* ordered Cd0.8Hg0.2S0.6Te0.4 [Cm], (010) face, thickness t = 6.5 Å: HSE06 hybrid DFT average nearest-neighbor distance ⟨d_NN⟩ 2.555 Å, separation of the film's two opposite outermost atomic planes 5.063 Å, shortest interatomic distance 2.467 Å
* Ca3Cu2Ni2As4 [P-3m1], neutral Ni vacancy, 33-atom cell: r2SCAN meta-GGA average displacement of first-nearest-neighbor atoms away from the defect site 0.025 Å, displacement d_max of the most displaced host atom 0.187 Å
* CaPtGa [P-6m2], neutral Pt antisite on the Ga site (Pt_{Ga}), 36-atom cell, μ_i = μ_i(pure element): r2SCAN-L (remark: doubtful: it includes the strain energy of another functional's geometry) energy of formation 0.03 eV
* RbMnI3 [P-1], neutral Li interstitial, 30-atom cell: MS-B86bl (remark: doubtful: the moment doesn't fit the electron count, so bands are partly filled on this k-mesh) total magnetization of the cell 0.859 μ_B, maximum site-projected spin moment 4.319 μ_B